Formula & Symmetry & System & Theory & Remark & Result \\
\hline
gaseous InF3(OMe2) & - & name: (dimethyl ether)trifluoroindium & ωB97M-V without VV10//ωB97X-D3(BJ) & - & μ 5.42 D \\
benzene adsorbed on hydroxylated anatase TiO2(001), with 4.7 terminal OH per nm² & - & coverage 0.78 per nm², intact & r2SCAN+rVV10 & not checked against measurements; the real surface's reconstruction is left out & electronic adsorption energy ΔE_ads, exothermic negative -0.56 eV \\
Rh & Fm-3m & Nb on Rh's site next to a vacancy of Rh, in the lowest form on its migration path & DFT (r2SCAN) & a rival form or path lies close; the same calculation in PBEsol missed its lab check & defect relaxation volume -1.6 Å3 \\
(101)-oriented α-cristobalite SiO2 with a single-silanol surface concentration of 4.9 × 10¹⁴ cm⁻² & - & surface O atom (bonded to Si, and to Mo of the adsorbate; 0.3 Å below the adsorbate-free surface's top heavy atom) beside the adsorbed product of the step O-H* + MoOCl4 → O-MoCl4(OH)*, coverage 0.61 per nm² & PBEsol ΔSCF on r2SCAN+rVV10 geometries & its lab check passed, but had no case like this; the product may have lower forms & O 1s binding energy (referenced to the vacuum level of the adsorbate-free surface, calibrated to one measured line) 537.28 eV; O 1s core-level shift with respect to the substrate line -0.66 eV \\
ZrO2 with the monoclinic P21/c crystal structure & - & clamped to the polar phase's (101) plane at -3% biaxial strain, in its own lowest orientation & r2SCAN+rVV10 & the monoclinic phase is strongly distorted & ECN of Zr 6.3; average first-shell bond length of Zr 2.122 Å; ECN of O 3.2; average first-shell bond length of O 2.126 Å \\
H_i in a-Ga-Zn-O (Ga:Zn = 2:1) & - & 168-atom sample no. 2, Fermi level at the conduction band minimum, against ½H2 & HISS & a learned potential made the glass; not checked against measurements & formation energy of the most favorable site in the +1 charge state -0.13 eV; minimum formation energy across sites in the -1 charge state, excluding non-hydride configurations at -1 -0.07 eV \\
gaseous InMe2(NiPr2) & - & name: (diisopropylamido)dimethylindium & binary-encounter-Bethe (BEB) theory on Hartree-Fock orbitals with an ωB97M-V threshold & not checked against measurements & Maxwellian electron-impact ionization rate coefficient at Te = 2 eV 9.7e-16 m³/s; Maxwellian electron-impact ionization rate coefficient at Te = 3 eV 6.3e-15 m³/s; Maxwellian electron-impact ionization rate coefficient at Te = 5 eV 3.7e-14 m³/s; Maxwellian electron-impact ionization rate coefficient at Te = 10 eV 1.9e-13 m³/s \\
cyclo[C(CH2CH)CH(O)CHCHCHCH]* + O* → cyclo[C(CHCH)CH(O)CHCHCHCH]* + OH* on Ru(10-11) & - & - & r2SCAN+rVV10//rev-vdW-DF2 & the same calculation in rev-vdW-DF2 missed its lab check & activation energy relative to the separately adsorbed reactants 1.41 eV \\
gaseous OsO3F2⁺ & - & doublet, cation of: difluorotrioxoosmium & ωB97X-D3(BJ) & - & lowest Hirshfeld atomic spin density among the O atoms -0.07; highest oxygen atomic spin population (Hirshfeld) 0.90; lowest Hirshfeld atomic spin density among the F atoms -0.06; highest fluorine atomic spin population (Hirshfeld) -0.01 \\
β-Ga2O3 & C2/m & Be on Ga's site next to interstitial H, charge +1, at a 4-fold site of Ga, C1 symmetry, local vibrational mode: the highest of 3, mainly a stretch of O-H & DFT (r2SCAN) & a nearby empty level may soften the modes too much & harmonic frequency 3649 1/cm; harmonic LVM frequency ω after D-for-H substitution at the defect 2653 1/cm; harmonic vibrational frequency with ¹⁸O substituted for ¹⁶O at an O site 0.97 Å from the defect H atom 3638 1/cm \\
the aqueous cleavage of the Si-N bond of Si(NH2)3-NHSiH3 (a cluster model of silicon nitride) by water (helped by NH3) & - & 3 further explicit waters, etchant at 1 mol/L, associative path & ωB97M-V/SMD//B3LYP-D4 & this method missed its lab check & electronic energy of the pre-reaction complex with respect to the separated reactants -45.6 kJ mol⁻¹; TS1 electronic energy relative to infinitely separated reactants (Si-O bond forming, H transferring) -5.3 kJ mol⁻¹; electronic energy of INT (adduct) relative to infinitely separated reactants -18.5 kJ mol⁻¹; electronic energy of TS2 (Si-N bond cleavage and H transfer) relative to the separated reactants 8.8 kJ mol⁻¹; electronic energy of the post-reactive complex measured from the reactants at infinite separation -99.3 kJ mol⁻¹ \\
MeNH2 adsorbed on bare Si(100), with buckled dimers (p(2×2)) & - & coverage 0.85 per nm², intact & ωB97M-V//r2SCAN+rVV10 & the same calculation in r2SCAN+rVV10 missed its lab check & electronic adsorption energy ΔE_ads, exothermic negative -2.03 eV \\